First-principles data

Crystal, System, Theory, Remark, E_k(slab) after 24.5 fs [eV], E_k(slab) after 28 fs [eV], E_k(slab) after 37.1 fs [eV], E_k(slab) after 44.4 fs [eV], E_k(slab) after 47.9 fs [eV], E_k(slab) after 54.9 fs [eV]
bare W(100), "one impact of a neutral 8 eV He atom, incident along the normal, on a line that passes 1.46 Å from W at the top and 1.59 Å from W at the top, slab at 0 K, depths below the host's highest atom, negative above it", r2SCAN molecular dynamics, "one trajectory, not a mean", 0.32, 0.50, 0.60, 0.51, 0.45, 0.35